Calculated properties

compound, case, theory, remark, "infrared intensity I_⊥ (per cell, field perpendicular to the surface plane) [km/mol]"
"SiO2(101) (α-cristobalite, 4.9 single silanols/nm²)", "band of the bend of OH bonded to Si (mixed with the Si-O stretch of OH bonded to Si; motion of the slab's own bonds; the lower in wavenumber of 2 such; one mode per cell) at the reacting site after the step O-HfBr3* + H2O → O-HfBr2(OH)* + HBr (earlier: HfBr4 binds at O-H and loses Br as HBr), A_cell = 1.6 nm²", r2SCAN+rVV10, not checked against measurements; the product may have lower forms, 19